Calculated properties

a shorted capacitor of polar (Pca21) Hf0.5Zr0.5O2 (001) between W(110) electrodes, 8 cation planes thick, ordered alloy, bcc W strained to fit the film, abrupt single-domain model, polarization counted from cubic fluorite, with Sc in place of all the outermost cations and 1/2 O removed for each outermost cation at its top interface, polarized toward the top interface, planes counted from the interface that the polarization points away from by r²SCAN+rVV10 (remark: not checked against measurements; the film became distorted at an interface) => layer-resolved density of states at EF for cation layer 7 0.014 per eV per cation, layer-resolved density of states at EF for cation layer 8 0.17 per eV per cation
tetragonal P4mm PbTiO₃ (001) grown on a SrO-terminated SrRuO₃(001) bottom electrode and capped with an Au(001) top electrode, in short circuit, 17 cation planes thick, ending in TiO2, cubic perovskite SrRuO3 and fcc Au strained to fit the film, abrupt single-domain model, polarized away from the top interface, reached by spontaneous reversal from the opposite polarity, planes counted from the interface that the polarization points away from by r²SCAN+rVV10 (remark: not checked against measurements; the top electrode is strained by up to 5.7%) => layer-resolved density of states at EF for cation layer 7 1.5e-05 per eV per cation, layer-resolved density of states at EF for cation layer 8 7.6e-06 per eV per cation, layer-resolved density of states at EF for cation layer 9 7.1e-06 per eV per cation, layer-resolved density of states at EF for cation layer 10 3.1e-05 per eV per cation, layer-resolved density of states at EF for cation layer 11 0.00037 per eV per cation, layer-resolved density of states at EF for cation layer 12 0.00028 per eV per cation
(001)-oriented polar orthorhombic Hf₀.₅Zr₀.₅O₂ (space group Pca2_1) between short-circuited tantalum-terminated TaN(111) electrodes, 8 cation planes thick, ordered alloy, rock-salt TaN strained to fit the film, abrupt single-domain model, polarization counted from cubic fluorite, with 1 O removed for each outermost cation at its top interface, polarized toward the top interface, planes counted from the interface that the polarization points away from by r²SCAN+rVV10 (remark: not checked against measurements; an electrode reconstructed) => layer-resolved density of states at EF for cation layer 7 0.044 per eV per cation, layer-resolved density of states at EF for cation layer 8 0.25 per eV per cation
a shorted capacitor of polar (Pca21) Hf0.5Zr0.5O2 (001) between Ti-ended TiN(111) electrodes, 8 cation planes thick, ordered alloy, rock-salt TiN strained to fit the film, abrupt single-domain model, polarization counted from cubic fluorite, with Ta in place of the metal of the electrode's first plane at its top interface, polarized toward the top interface, planes counted from the interface that the polarization points away from by r²SCAN+rVV10 (remark: not checked against measurements) => layer-resolved density of states at EF for cation layer 7 0.010 per eV per cation, layer-resolved density of states at EF for cation layer 8 0.17 per eV per cation
(001)-oriented polar orthorhombic Hf₀.₅Zr₀.₅O₂ (space group Pca2_1) between short-circuited oxygen-terminated RuO₂(100) electrodes, 8 cation planes thick, ordered alloy, rutile RuO2 strained to fit the film, abrupt single-domain model, polarization counted from cubic fluorite, with 1/2 O removed for each outermost cation at its top interface, polarized toward the top interface, polarity named as it started, planes counted from the interface that the polarization points away from by r²SCAN+rVV10 (remark: not checked against measurements; the film didn't stay uniform, so its phase and any polarization are only the starting ones; the relaxation didn't fully converge; an electrode reconstructed) => layer-resolved density of states at EF for cation layer 7 0.0020 per eV per cation, layer-resolved density of states at EF for cation layer 8 0.036 per eV per cation
IrO₂(110)/PbTiO₃(001)/IrO₂(110) capacitor (P4mm film, O-terminated electrodes) under short-circuit conditions, 11 cation planes thick, ending in PbO, rutile IrO2 strained to fit the film, single domain, planes counted from the interface that the polarization points away from by r²SCAN+rVV10 (remark: not checked against measurements; an electrode reconstructed; an interface reacted) => layer-resolved density of states at EF for cation layer 7 3.8e-05 per eV per cation, layer-resolved density of states at EF for cation layer 8 0.00028 per eV per cation, layer-resolved density of states at EF for cation layer 9 0.00099 per eV per cation, layer-resolved density of states at EF for cation layer 10 0.011 per eV per cation, layer-resolved density of states at EF for cation layer 11 0.062 per eV per cation
shorted HfO₂ FeCAP (Pca21 phase, (001) orientation) with NiSi₂(110) on both sides, 8 cation planes thick, fluorite-type NiSi2 strained to fit the film, abrupt single-domain model, polarization counted from cubic fluorite, polarized from bottom to top, with one O moved from the film's outermost layer into the electrode at the bottom interface, one per 79 Å², neutral cell, planes counted from the interface that the polarization points away from by r²SCAN+rVV10 (remark: not checked against measurements) => layer-resolved density of states at EF for cation layer 7 0.0021 per eV per cation, layer-resolved density of states at EF for cation layer 8 0.062 per eV per cation
WSi₂(110)/wz-Al₀.₈₆B₀.₁₄N(0001)/WSi₂(110) stack in short circuit, 8 cation planes thick, ordered alloy with zigzag chains of the rarer cation, tetragonal WSi2 strained to fit the film, single domain, planes counted from the interface that the polarization points away from by r²SCAN+rVV10 (remark: not checked against measurements; an interface reacted) => layer-resolved density of states at EF for cation layer 7 0.0028 per eV per cation, layer-resolved density of states at EF for cation layer 8 0.016 per eV per cation